Computed values

At the LDA on PBEsol geometries level, random substitution of copper by gallium in Cu (copper) in Fm3̄m, No. 225 (12.0 per 100 lattice sites) shows a g(E_F), electronic density of states per atom at the Fermi level of 0.29 states/(eV atom). According to HSE06 on r2SCAN geometries, an O atom (bonded to 3 In and 1 Zn; 3.44 Å from the defect) at an O vacancy holding two H (charge +2; as one H on metal and a hydroxyl; the missing O was bonded to 3 In; nearest metals In at 2.1 Å, In at 2.1 Å, In at 2.2 Å, In at 3.0 Å and In at 3.5 Å) in amorphous In-Ga-Zn oxide (In:Ga:Zn = 4:1:1) (remark: such values missed their lab check; a learned potential made the glass; the structure isn't a minimum in HSE06) has a C_Q(¹⁷O) of -3.29 MHz. At the r2SCAN on HSE06 geometries level, the complex formed by germanium incorporated on the gallium sublattice and nitrogen incorporated on the oxygen sublattice (Ge_Ga–N_O) in β-gallium oxide in C2/m, No. 12 (charge +1, spin 1/2, on the Ga site with 4 O at a mean 1.84 Å and the O site with 3 Ga at a mean 1.87 Å, about C1 symmetry, nucleus: Ge with 3 O at 1.76 to 1.77 Å and 1 N at 1.83 Å, part of the defect, 1.83 Å from the atom with the most spin) shows a ⁷³Ge NQCC (eQV_zz/h) of -21.1 MHz and a N↑ − N↓ in the atom's Voronoi cell of -0.003 electrons. At the HSE06 on r2SCAN geometries level, an O atom (bonded to 4 In; 2.90 Å from the defect) at an O vacancy (charge +2; the missing O was bonded to 4 In; nearest metals In at 2.3 Å, In at 2.5 Å, In at 2.5 Å, In at 3.1 Å and In at 3.6 Å) in amorphous In-Ga-Zn oxide (In:Ga:Zn = 10:1:1) (remark: such values missed their lab check; a learned potential made the glass) shows a C_Q(¹⁷O) of -4.42 MHz. According to r²SCAN, interstitial He at the perfect screw dislocation in Si (silicon) in Fd3̄m, No. 227 (Burgers vector 1/2⟨110⟩, line along ⟨110⟩, core structure: glide set, reconstructed with a double period, one defect per 15.4 Å of line) (remark: this method missed its lab check; the clean core has a lower form, which was corrected for) has a defect–dislocation interaction energy, attraction counted as positive, Fermi energy 0.21 eV above the valence band edge of 0.65 eV and a defect–dislocation interaction energy, attraction counted as positive, Fermi energy 0.57 eV above the valence band edge of 0.65 eV. At the PBEsol level, titanium diffusion along the (001) Σ5 twist boundary in fcc Ir (remark: the same calculation in r2SCAN missed its lab check) shows a Ti_Ir–V_Ir pair migration barrier along [310] of 1.39 eV, a Ti_Ir–V_Ir pair migration barrier along [1̄30] of 1.40 eV, a migration energy of the Ti interstitial or interstitialcy along [310] of 1.39 eV and a migration energy of the Ti interstitial or interstitialcy along [1̄30] of 1.39 eV. According to G0W0@ωB97X-D3(BJ)//ωB97X-D3(BJ), gaseous Ga(OMe)2 (name: dimethoxogallium) (remark: not checked against measurements) has a binding energy of occupied level 13 counted down from the HOMO, degenerate levels counted once of 16.4 eV, a binding energy of occupied level 14 counted down from the HOMO, degenerate levels counted once of 21.8 eV, a binding energy of occupied level 15 counted down from the HOMO, degenerate levels counted once of 22.1 eV, a binding energy of occupied level 16 counted down from the HOMO, degenerate levels counted once of 26.4 eV and a binding energy of occupied level 17 counted down from the HOMO, degenerate levels counted once of 30.4 eV. At the r²SCAN level, a suspended (111)-oriented film, 0.87 nm in thickness, of TiSi₂ (titanium disilicide) in Fddd, No. 70 (with a the shortest axis and c the longest, 14 atomic layers, both faces Si-terminated and cut 0.28 Å above the next Si layer, with 4.4 Cl atoms/nm² adsorbed in an ordered layer on the top face, 300 K, current along [10-1]) (remark: not checked against measurements) shows a ballistic electrical conductance per unit width with a rigid -0.2 eV shift of the Fermi level of 4.00 G₀/nm, a ballistic electrical conductance per unit width with a rigid -0.1 eV shift of the Fermi level of 3.69 G₀/nm, a ballistic electrical conductance per unit width with a rigid +0.1 eV shift of the Fermi level of 4.32 G₀/nm and a ballistic electrical conductance per unit width with a rigid +0.2 eV shift of the Fermi level of 4.11 G₀/nm. According to r²SCAN, an O atom (bonded to 3 In; 3.40 Å from the defect) at an O vacancy with one H 3.7 Å away (charge -1; as H on metal; the missing O was bonded to 3 In; the metals nearest to the vacant site are In at 1.9 Å, In at 2.0 Å, In at 2.4 Å, In at 2.7 Å and Zn at 4.0 Å) in amorphous In-Zn-O with In:Zn = 5:1 (remark: such values missed their lab check; a learned potential made the glass; the structure isn't a minimum in HSE06; it may ionize in a larger cell; metals trap two of the electrons, and in HSE06 such forms are almost never as stable as charge +1) has a C_Q(¹⁷O) of 6.18 MHz and a η_Q of 0.70. According to ωB97X-D3(BJ), the product complex of the gas-phase ligand exchange ZrCl₄ + Al(N(CH₃)₂)3 → Zr(N(CH₃)₂)Cl₃ + Al(N(CH₃)₂)2Cl (singlet) has a distance between the Zr and Cl atoms whose bond is broken in the reaction of 3.97 Å, a Mayer bond order of the Zr–Cl bond broken in the reaction of 0.00, a distance between the Al and N atoms whose bond is broken in the reaction of 1.93 Å, a Mayer bond order of the Al–N bond broken in the reaction of 0.61, a d(Zr–N) for the bond formed by the reaction of 2.25 Å and a Mayer bond order of the Zr–N bond formed in the reaction of 0.60. According to RPBE on r2SCAN geometries, the recoil ejection of Ru from the surface of initially bare Ru(0001), then modified (added O: 4.0 per nm²) (kick along the outward normal to the Ru atom, which has 9 Ru-Ru and 1 Ru-O bonds to the surface and lies 1.13 Å below the highest atom, 0.76 nm² cell at 0 K) (remark: the same calculation in r2SCAN missed its lab check on differences between elements' cohesive energies) has a ΔE for removal of neutral Ru to infinity (all atoms frozen) of 7.89 eV. According to HSE06 ΔSCF on r2SCAN+rVV10 geometries, a Hf atom (bonded to 4 Cl, and to O of the surface) of intact adsorbed HfCl4 on uncovered (111) face of In₂O₃ in its bixbyite form (coverage 0.56 per nm²) (remark: not checked against measurements; partly dissociated, with a bond stretched by over 18%; at best metastable, as a reacted form is lower; less sure for a transition metal in a compound) has a Hf 4f7/2 binding energy shift relative to Hf bonded to 4 Cl in gas-phase HfCl₄ of -2.28 eV. According to r2SCAN-D4//ωB97X-D3(BJ), the gas-phase dissociative electron attachment e⁻ + Ti(CH2Ph)Cl3 → TiCl3⁻ + CH2Ph (remark: not checked against measurements) has a 0 K thermochemical threshold energy of 0.08 eV. According to HSE06 ΔSCF on r2SCAN+rVV10 geometries, an N atom (bonded to 2 C, and to Ga of the surface) of intact adsorbed pyridine on clean GaN(101̄0) surface (coverage 1.01 per nm²) (remark: not checked against measurements; less sure, as electrons probably drifted into a level that the hole pulls down) has a N 1s CLS relative to N bonded to 2 C in gas-phase pyridine of 0.97 eV. At the LAK on r2SCAN geometries level, a Zn atom (bonded to 5 O; 3.75 Å from the defect) at an O vacancy (charge 0; the missing O was bonded to 1 In and 3 Zn; nearest metals Zn at 1.7 Å, Zn at 1.9 Å, Zn at 2.0 Å, In at 2.6 Å and Zn at 3.1 Å) in amorphous In-Zn-O with In:Zn = 1:5 (remark: such values missed their lab check; a learned potential made the glass; it may ionize in a larger cell) shows a ⁶⁷Zn quadrupole coupling C_Q (eQV_zz/h) of -21.5 MHz. At the HSE06 on r2SCAN geometries level, an O atom (bonded to 1 In and 3 Ga; to 1 In and 2 Ga without the defect; 3.67 Å from the defect) at an O vacancy holding one H (charge -1; as H on metal; the missing O was bonded to 1 In, 2 Ga and 1 Zn; nearest metals Ga at 1.6 Å, Ga at 1.8 Å, Zn at 2.5 Å, In at 2.8 Å and Ga at 3.3 Å) in amorphous 2:3:1 indium-gallium-zinc oxide (remark: such values missed their lab check; a learned potential made the glass; metals trap two of the electrons, and in HSE06 such forms are almost never as stable as charge +1) shows a C_Q(¹⁷O) of -1.72 MHz. At the RPBE//rev-vdW-DF2 level, the reaction CH3CH2I* → CH2CH2I* + H* on Rh(111) precovered with 1.9 acac per nm² (1.57 nm² cell, acac: acetylacetonate) (remark: the clean surface's cell may differ in width) shows a ΔΔE_TS (covered − clean, each vs. gas phase) of 1.49 eV. According to r²SCAN, the complex formed by hafnium incorporated on the yttrium sublattice and the oxygen self-interstitial (Hf_Y–Oᵢ) in cubic yttrium oxide in Ia3̄, No. 206 (charge +1, on the Y site with 6 O at 2.25 to 2.33 Å) (remark: such values missed their lab check, which had only other elements) has an Y 3d XPS binding energy shift from the pristine host (initial-state approximation, one atom 2.9 Å away from the defect center) of 0.62 eV, an Y 3d XPS binding energy shift from the pristine host (initial-state approximation, one atom 3.3 Å away from the defect center) of 0.23 eV, an Y 3d XPS binding energy shift from the pristine host (initial-state approximation, one atom 3.7 Å away from the defect center) of 0.23 eV and an Y 3d XPS binding energy shift from the pristine host (initial-state approximation, one atom 4.5 Å away from the defect center) of 0.24 eV. According to ωB97M-V/SMD//B3LYP-D4, HCl attack on a MoO₂(OH)-OMoO₂OH cluster representing MoO₃ with Mo–O bond rupture in aqueous medium (3 further explicit waters, etchant at 1 mol/L, its parts already together, a path on which the metal first binds the new group) (remark: this method missed its lab check; includes the metal's uptake of water; the metal may hold too few waters; forms with a further bridge, which can be much lower, were left out) has a G(reactant complex) − G(separated reactants) at 25 °C of -10.7 kJ mol⁻¹, a relative Gibbs energy of TS1 (Mo-Cl formation, 25 °C, separated reactants taken as zero) of 5.4 kJ mol⁻¹, a ΔG(separated reactants → intermediate) at 25 °C, with the bond still intact and a new ligand other than water on the metal of -19.1 kJ mol⁻¹, a free energy of the second transition state (Mo–O bond breaking and hydrogen transfer) with respect to the isolated reactants at 25 °C of 21.7 kJ mol⁻¹ and a relative Gibbs energy of the post-reaction complex (25 °C, separated reactants as zero) of 3.9 kJ mol⁻¹. According to PBEsol on HSE06 geometries, Cu on Ge's site in diamond-cubic Ge in Fd-3m (at the measured lattice, charge 0, spin 1/2, about Cs symmetry, nucleus: Cu with 4 Ge at 2.30 to 2.38 Å, part of the defect and with the most spin) (remark: probably depends on the cell's size; sensitive to the k-mesh) has a N↑ − N↓ in the atom's Voronoi cell of 0.098 electrons. According to DD-RSH-CAM, an aluminum interstitial (Alᵢ) in HfZrO₄ (HZO) in P1̄, No. 2 (an ordered alloy) has a closest aluminum–oxygen distance, charge state 0 of 1.83 Å and a closest aluminum–oxygen distance, charge state -1 of 1.91 Å. According to LC-ωPBE-D3(BJ)/SMD//B3LYP-D4, the reaction of HF(aq) with the low-k SiOCH model cluster Si(OH)₃-CH₃ that cleaves the Si–C bond (2 further explicit waters, etchant at 1 mol/L, an alternative to the lowest path found, associative path) (remark: this method missed its lab check) has a Gibbs energy of activation at 25 °C taken as the largest increase from the reactants or any preceding minimum of 176.8 kJ mol⁻¹. At the DD-PBE0 on HSE06 geometries level, molybdenum incorporated on the aluminum sublattice (Mo_Al) in wurtzite aluminum nitride (charge +1, spin 1, about C3v symmetry, nucleus: Al with 4 N at 1.87 to 1.91 Å, 3.18 Å from the atom with the most spin, mean of 6 alike) shows a ²⁷Al nuclear quadrupole coupling constant (NQCC) of 3.66 MHz and a N↑ − N↓ in the atom's Voronoi cell of 0.009 electrons. According to optB88-vdW//rev-vdW-DF2, the reaction SiH2Cl2* → SiH2Cl* + Cl* on Co/Si-terminated CoSi(100) precovered with 3.2 Me-amd per nm² (1.56 nm² cell, Me-amd: N,N'-dimethylacetamidinate) (remark: the same calculation in rev-vdW-DF2 missed its lab check on clean surfaces' barriers; the layer has a lower arrangement that the search missed; it binds differently on the clean surface; the clean surface's cell may differ in width) has a ΔΔE_TS (covered − clean, each vs. gas phase) of 1.07 eV. According to harmonic transition-state theory on rev-vdW-DF2, the reaction Ni(CH2CHCH2)(Cp)* → Ni(CH2CHCH2)* + (Cp)* on Al/Ni-terminated NiAl(110) precovered with 4.3 C2H5 per nm² (0.94 nm² cell) (remark: this method missed its lab check on clean surfaces' barriers; the layer rearranges into a higher form than its reference, and a lower one may exist; a lower path, on which other bonds change too, may exist; a lower path may have been missed; only an estimate, as no saddle converged; may be too fast, as any rise to the separated fragments isn't counted) has a lg(k_fwd/s⁻¹) at 200 °C of -12.4, a lg(k_fwd/s⁻¹) at 300 °C of -8.2, a lg(k_fwd/s⁻¹) at 400 °C of -5.1 and a log10 of the probability of reaction per impinging gas molecule at 300 °C, provided the layer does not block it of -21.9. According to r2SCAN+rVV10, a polar Pca2_1 ZrO₂(001) slab between two IrAl(110) electrodes held at the same potential (8 cation planes thick, CsCl-type IrAl strained to fit the film, abrupt single-domain model, polarization counted from cubic fluorite, polarized from bottom to top, with one O moved from the film's outermost layer into the electrode at the top interface, one per 80 Å², neutral cell, planes counted from the interface that the polarization points away from) (remark: not checked against measurements) has an out-of-plane polar offset Δz(cation–anion) at cation plane 2 of 0.28 Å, an out-of-plane polar offset Δz(cation–anion) at cation plane 3 of 0.29 Å, an out-of-plane polar offset Δz(cation–anion) at cation plane 4 of 0.30 Å, an out-of-plane polar offset Δz(cation–anion) at cation plane 5 of 0.30 Å, an out-of-plane polar offset Δz(cation–anion) at cation plane 6 of 0.31 Å and an out-of-plane polar offset Δz(cation–anion) at cation plane 7 of 0.32 Å. According to HSE06 (relaxed in HSE06) + transition-state theory with r2SCAN prefactors, interstitial H in amorphous In-Ga oxide (In:Ga = 1:5) (180-atom sample no. 1) (remark: a learned potential made the glass; the activation energy is too high, to judge by measurements) has a log10 of the defect diffusion coefficient in cm²/s for charge state +1 at 100 °C of -20.0. At the r2SCAN+rVV10 level, a C atom (bonded to 2 H, N and C; C-N 1.50 Å, C-C 1.52 Å; one of 2 alike) of intact adsorbed SiH2(NEt2)2 on am-InGaZnO₄ with a surface OH concentration of 6.9 per nm² (coverage 0.43 per nm²) (remark: one small patch, and a learned potential made the glass; the surface is metastable, as it has a lower form; at best metastable, as a reacted form is lower; a bond of the surface opens) shows a minimum C–H bond length of 1.09 Å, a maximum bond distance r_max(C–H) of 1.10 Å and a perpendicular height above the outermost heavy atom of the adsorbate-free substrate of 1.4 Å. According to r2SCAN molecular dynamics, the recoil ejection of N from the surface of bare TiN(111), ending in Ti (kick along the outward normal to the N atom, which has 6 N-Ti bonds to the surface and lies 1.14 Å below the highest atom, 0.93 nm² cell at 0 K, one trajectory after a recoil of 9.892 eV) has a potential energy gain after 38.97 fs of 7.21 eV, a potential energy gain after 47.83 fs of 8.00 eV, a potential energy gain after 61.23 fs of 8.69 eV and a potential energy gain after 77.44 fs of 9.07 eV. According to HSE06 on r2SCAN geometries, a Zn atom (bonded to 5 O; 3.60 Å from the defect) at interstitial H (charge +1; as a hydroxyl; nearest metals Zn at 2.5 Å, Zn at 2.5 Å, Zn at 2.7 Å, Zn at 2.7 Å and In at 2.8 Å) in amorphous In-Zn oxide (In:Zn = 1:2) (remark: such values missed their lab check; a learned potential made the glass) has a ⁶⁷Zn quadrupole coupling C_Q (eQV_zz/h) of -13.7 MHz. According to ωB97M-V//r2SCAN+rVV10 with a CCSD(T) cluster correction, the etch step (*N)2(*NH)Si(NH2) + HF(g) → (*N)(*NH)SiF(NH2) + *NH (HF breaking the Si-N back bond (to *N)) on β-Si₃N₄(0001) with a NH₂ coverage of 6.0 nm⁻² and a NH coverage of 6.0 nm⁻² (1.50 nm² cell) (remark: not checked against measurements) has a ΔE_rxn (separated reactants → product) of 0.04 eV. According to HSEsol, the complex formed by lanthanum incorporated on the zirconium sublattice and yttrium incorporated on the zirconium sublattice (La_Zr–Y_Zr) in zircon (ZrSiO₄) (in its lowest form at each charge) (remark: the supercell may bias an open shell's anisotropy; not checked against measurements) has a lowest principal elastic dipole moment at charge +1 and E_F = E_v (positive sign: defect expands the lattice) of 32.7 eV, a P_2 (principal elastic dipole components ordered P_1 ≤ P_2 ≤ P_3, positive = expansive), q = +1, E_F = E_VBM of 38.4 eV and a maximum principal elastic dipole, charge +1, E_F − E_VBM = 0 (positive for expansion) of 45.1 eV.